Calculated properties

Compound	Symmetry	Theory	Remark	Formation energy [eV atom⁻¹]
Hf3ZrPb8	Cm	PET-OMAD-S (machine-learned potential)	-	0.04
RbTlS	R3m, No. 160	AM05	doubtful: it includes the strain energy of another functional's geometry	-0.65
LaPt2GaGe	I4mm	HSE	-	-1.03
SrSnS₂	Pm, No. 6	r²SCAN	doubtful: it includes the strain energy of another functional's geometry	-1.45
BaIn2Sb	P4mm	GGA-PBEsol	-	-0.52
SrCaCuGa	Amm2	PET-OMat-S (machine-learned potential)	-	-0.25
Ba₂PbS₃	P3̄m1, No. 164	PET-OMat-S (machine-learned potential)	-	-1.56
In₂SbS	P4/mmm, No. 123	r²SCAN	-	-0.35
CoNiW2As4	P-3m1	DFT-LDA	-	-0.22
KAlS₂	C2, No. 5	WC	-	-1.34
Li2CdSnSe2Te2	C2	r²SCAN	-	-0.80
Pb₃CdSn₂Se₆	Amm2, No. 38	r²SCAN	-	-0.57
TiPdGe	Pnma, No. 62	MS2	doubtful: it includes the strain energy of another functional's geometry	-0.79
BaPtN	P4₂/mmc, No. 131	HSE	doubtful: it includes the strain energy of another functional's geometry	-0.63
TaSn2S2Se4	P3m1	rev-vdW-DF2	doubtful: it includes the strain energy of another functional's geometry	-0.53
TaVAu₆	Cmmm, No. 65	r²SCAN	-	-0.02
GeF₃	Fm3̄m, No. 225	WC	-	-2.27
Ti₂MnIr₂CuGa₂	P4̄m2, No. 115	HSE	-	-0.55
ordered AgI₀.₇₅Br₀.₂₅	I4̄2m, No. 121	r2SCAN+D3(BJ)	-	-0.46
ordered Ga₀.₇₅Al₀.₂₅P	Pmm2, No. 25	GGA-PBEsol	-	-0.45
CaPdAuGa₂	I4̄m2, No. 119	GGA-PBEsol	-	-0.63
SnPb3STe3	Pmm2	HSE	-	-0.43
CaIn2Se4	Fd-3m	GGA-PBEsol	-	-0.85
LiHfPdAl	F4̄3m, No. 216	GGA-PBEsol	-	-0.63
Ni₅InTe	P4/mmm, No. 123	HSE	-	-0.10
Mg2Co3Ga	R-3m	AM05	doubtful: it includes the strain energy of another functional's geometry	-0.11
Fr₂CsHF₂	C2/m, No. 12	r2SCAN+D3(BJ)-ATM	doubtful: it includes the strain energy of another functional's geometry	-1.97
Cs3Rb2CuSb2	R-3m	N12	doubtful: it includes the strain energy of another functional's geometry	-0.21
TaNb₃AsN₃	Pmm2, No. 25	LAK	doubtful: it includes the strain energy of another functional's geometry	-0.83
RbAgSiF₆	P312, No. 149	r²SCAN	-	-2.91
Ti3Mo4	R3m	MACE-MPA-0 (machine-learned potential)	-	-0.12
AlInSe4	C2/m	r2SCAN+D3(BJ)	-	-0.61